DFT results

TiVGe (Pmm2) / r²SCAN / density of states within about 0.2 eV of the Fermi level 0.668 states/eV per atom / resistivity times mean free path, ρλ (mean over directions) 14.41 10⁻¹⁶ Ω m²
Hf4N (Pm-3m) / MS-PBEl / density of states within about 0.2 eV of the Fermi level 0.847 states/eV per atom
MnP-type PtSi / mTASK / density of states within about 0.2 eV of the Fermi level 0.210 states/eV per atom
Re2SSeTe2 (P3m1) / rVV10 / density of states within about 0.2 eV of the Fermi level 0.932 states/eV per atom / shear modulus (Hill average) 11.17 GPa / Young's modulus (Hill average) 30.67 GPa / elastic constant C11 60.11 GPa / elastic constant C12 47.51 GPa / elastic constant C13 25.02 GPa
HfNiSi (I4/mmm) / GGA-PBEsol / density of states within about 0.2 eV of the Fermi level 0.629 states/eV per atom / shear modulus (Hill average) 105.1 GPa / Young's modulus (Hill average) 263.7 GPa / elastic constant C11 278.6 GPa / elastic constant C12 121.9 GPa / elastic constant C13 116.4 GPa
CaRhSi (P4/nmm) / r²SCAN / density of states within about 0.2 eV of the Fermi level 0.460 states/eV per atom / Drude plasma energy (mean over directions) 3.869 eV / Drude plasma energy (in the basal plane) 3.959 eV / Drude plasma energy (along c) 3.684 eV / resistivity times mean free path, ρλ (mean over directions) 17.11 10⁻¹⁶ Ω m² / resistivity times mean free path, ρλ (in the basal plane) 15.93 10⁻¹⁶ Ω m²
MgCuZn (Imma) / HSE06 / density of states within about 0.2 eV of the Fermi level 0.223 states/eV per atom
CuZn5 (R32) / N12 / density of states within about 0.2 eV of the Fermi level 0.168 states/eV per atom